Compound & System & Functional & Remark & Log10 of the net rate per site in s⁻¹, ignoring competing reactions (150 °C) & Log10 of the net rate per site in s⁻¹, ignoring competing reactions (250 °C) & Log10 of the net rate per site in s⁻¹, ignoring competing reactions (350 °C) & Log10 of the net rate per site in s⁻¹, ignoring competing reactions (450 °C) \\
\hline
methylated amorphous SiO2 (a model of SiOCH), with 2.8 Si-CH3 and 1.4 OH per nm² & reaction OH* + CF3C2H4SH → C3H4F3S* + H2O, 1.45 nm² cell, gas at 10 Pa & transition-state theory on r2SCAN+rVV10 & this method missed its lab check on sticking probabilities; one patch of a glass that a learned potential made; the slab may have a lower form & -13.1 & -10.9 & -9.4 & -8.3 \\